DFT results

Task: estimate the r2SCAN+rVV10 result for orthorhombic IrAsSe (Pmn21, orthorhombic).
Answer: bulk elastic modulus 165 GPa

Task: estimate the r2SCAN meta-GGA result for monoclinic Y6Hf12Ga4N9 (C2/m, monoclinic).
Answer: bulk elastic modulus 155 GPa

Task: estimate the DFT-LDA result for tetragonal CuAuAl (I4mm, tetragonal).
Answer: bulk elastic modulus 163 GPa

Q: What does r2SCAN+rVV10 give for BaY2Hf4Se12 (C2/m)?
A: The bulk elastic modulus is 34 GPa.